Calculated properties

| Formula | Space group | Case | Functional | Remark | Result |
|---|---|---|---|---|---|
| Zr3Si3N8 | Pm | - | GLLB-SC | doubtful | harmonic mean of the directional hole effective masses 2.027 m_e |
| PF₅ | I4/m | - | r²SCAN+D3(BJ) | - | lowest zone-center optical phonon frequency (negative if imaginary) -402.7 cm-1; average ε_∞ 1.935; directionally averaged long-wavelength refractive index 1.391; Δn (n_e − n_o) 0.071 |
| MoPtNiAl₃ | Amm2 | +2.4% strain applied along the [100] axis | GGA-PBEsol | - | near-Fermi-level density of states (DOS, window half-width ≈ 0.2 eV) 0.600 states/eV per atom; strain energy 2.145 meV per atom; axial stress under uniaxial loading (tensile positive) 2.690 GPa |
| HfZrNb₂N₄ | Pmm2 | - | GGA-PBEsol | - | E_form -1.61 eV/atom |